At the r2SCAN+U level, WMnMg₂O₆ (space group R3) shows a net magnetization of 0.00 μB/atom.
At the r2SCAN level, Cu₂GeO₃ (space group Cc) shows a formation energy of -0.98 eV atom⁻¹.
According to r2SCAN, Ru₂Sc (space group P6₃/mmc) has a particle elongation (Gibbs–Wulff construction) of 1, a flatness of the minimum-surface-energy crystal shape of 1.03, a surface area fraction of the dominant form on the equilibrium crystal shape of 26 %, a weighted surface energy of the Wulff shape of 2.328 J m⁻², a 5 nm particle formation energy of -0.118 eV atom⁻¹ and a sphericity of the equilibrium crystal shape of 0.98.
At the r2SCAN level, MnHfSi₂ (space group Pbam) shows a formation energy of -0.61 eV atom⁻¹.